Simulation summary

InAl2BN4 [P-42m], (001) in-plane biaxial strain of +3%
functional: DFT (r2SCAN)
energy relative to the unstrained cell: 18.07 meV/atom
mean in-plane stress, positive in tension: 9.235 GPa

tetragonal SrHfO3 [I4/mcm], +4.5% biaxial strain in the (100) plane
functional: DFT (r2SCAN)
energy relative to the unstrained cell: 54.38 meV/atom
mean in-plane stress, positive in tension: 13.14 GPa

3R-WS2 [R3m], +3% shear strain between [1-100] and [11-20]
functional: GFN1-xTB (tight binding)
energy relative to the unstrained cell: 3.997 meV/atom
shear stress: 2.518 GPa

CdZn3Se3Te [Pmm2], +2.4% uniaxial strain along [010], other dimensions held
functional: Stillinger-Weber (force field)
energy relative to the unstrained cell: 5.040 meV/atom
uniaxial stress, positive in tension: 2.555 GPa

ordered Sr0.5Ca0.5O [R-3m], (11-20) in-plane biaxial strain of -1.5%
functional: PET-OMat-S (machine-learned potential)
energy relative to the unstrained cell: 4.576 meV/atom
mean in-plane stress, positive in tension: -3.105 GPa

Ga2Al4N3As3 [Cm], under uniaxial strain of +0.8% in the [100] direction
functional: HISS
energy relative to the unstrained cell: 0.304 meV/atom
uniaxial stress, positive in tension: 0.855 GPa

NbGaF6 [P312], +1.6% biaxial strain in the (0001) plane
functional: SevenNet-0 (machine-learned potential)
remark: doubtful: it relaxed to a cell whose proportions differ from the given one's by over 8%
energy relative to the unstrained cell: 0.037 meV/atom
mean in-plane stress, positive in tension: 0.018 GPa

Ta2O5 [C2/m], (100) in-plane biaxial strain of +1%
functional: r2SCAN+D3(BJ)-ATM+SOC
energy relative to the unstrained cell: 1.744 meV/atom
mean in-plane stress, positive in tension: 1.638 GPa

ordered GaP0.5As0.25Sb0.25 [P3m1], under uniaxial strain of -2% in the [1-100] direction
functional: GFN1-xTB (tight binding)
energy relative to the unstrained cell: 2.436 meV/atom
uniaxial stress, positive in tension: -1.659 GPa

Zr2PtS6 [P-3m1], uniaxial ε_[1-100] = +3%, ε_⊥ = 0
functional: r2SCAN+D3(BJ)
energy relative to the unstrained cell: 9.357 meV/atom
uniaxial stress, positive in tension: 4.605 GPa

Sr3Al2As3P [C2], under uniaxial strain of -2.4% in the [100] direction
functional: BEEF-vdW
energy relative to the unstrained cell: 3.527 meV/atom
uniaxial stress, positive in tension: -1.683 GPa

ordered Mg0.75Zn0.25O [C2/m], (010) in-plane biaxial strain of +1.6%
functional: PET-OMat-S (machine-learned potential)
energy relative to the unstrained cell: 5.240 meV/atom
mean in-plane stress, positive in tension: 5.232 GPa

ordered Mg0.5Cd0.5SiP2 [I-4], (001) in-plane biaxial strain of -2.4%
functional: PET-MAD-S 1.6 (machine-learned potential)
energy relative to the unstrained cell: 7.494 meV/atom
mean in-plane stress, positive in tension: -2.449 GPa

GeS2 [P3121], +1.5% biaxial strain in the (0001) plane, other dimensions held
functional: optB88-vdW
energy relative to the unstrained cell: 2.220 meV/atom
mean in-plane stress, positive in tension: 0.980 GPa

NaInSe2 [P-3m1], (0001) in-plane biaxial strain of -3%
functional: PET-OMat-S (machine-learned potential)
energy relative to the unstrained cell: 14.50 meV/atom
mean in-plane stress, positive in tension: -3.383 GPa

ordered PbSe0.5Te0.5 [P4/nmm], (001) plane strained biaxially by +2.4%, remaining dimensions unchanged
functional: HISS
remark: doubtful
energy relative to the unstrained cell: 13.80 meV/atom

Cs2AgAs [Cmcm], (001) in-plane biaxial strain of +3%
functional: r2SCAN+D4
energy relative to the unstrained cell: 6.429 meV/atom
mean in-plane stress, positive in tension: 0.887 GPa

WSe3 [Pm-3m], (001) in-plane biaxial strain of +2.4%
functional: vdW-DF-cx
remark: doubtful
energy relative to the unstrained cell: 16.26 meV/atom

K3Ta2BiO9 [P-3m1], +2.25% biaxial strain in the (0001) plane, other dimensions held
functional: hybrid DFT (HSE06)
remark: doubtful: two programs disagree under PBEsol
energy relative to the unstrained cell: 16.85 meV/atom

VTe2 [P-3m1], sheared by +2.4% between the [1-100] and [0001] axes
functional: DFT (LDA)
remark: doubtful
energy relative to the unstrained cell: 0.899 meV/atom
shear stress: 0.562 GPa

Y6Ge3Se2S [C2/m], (001) in-plane biaxial strain of +1.5%
functional: SevenNet-l3i5 (machine-learned potential)
energy relative to the unstrained cell: 2.851 meV/atom
mean in-plane stress, positive in tension: 1.218 GPa

MgZnTe2 [P-4m2], -2.25% biaxial strain in the (001) plane, other dimensions held
functional: PET-OMAD-S+D3(BJ) (machine-learned potential)
energy relative to the unstrained cell: 9.365 meV/atom
mean in-plane stress, positive in tension: -2.378 GPa

Mg2CaBN3 [P6_3/mmc], (0001) plane strained biaxially by -1.5%, remaining dimensions unchanged
functional: MACE-MPA-0 (machine-learned potential)
energy relative to the unstrained cell: 4.453 meV/atom
mean in-plane stress, positive in tension: -3.397 GPa

antiperovskite Ti3InN, under uniaxial strain of +1.5% in the [001] direction
functional: SCAN
energy relative to the unstrained cell: -1.784 meV/atom
uniaxial stress, positive in tension: -1.635 GPa